r2SCAN+rVV10 gives a single Al adatom on Al(111) with 25% of the surface-layer atoms replaced by Ag (remark: the added element's arrangement is assumed) an exchange-reaction energy with a surface atom of -0.011 eV.
r2SCAN+rVV10 predicts that a single Au adatom on Cu(110) under 1.5% of biaxial compression has an exchange-reaction energy with a surface atom of 0.130 eV.
PBEsol gives a single Ni adatom on Pd(100) an exchange-reaction energy with a surface atom of 0.040 eV.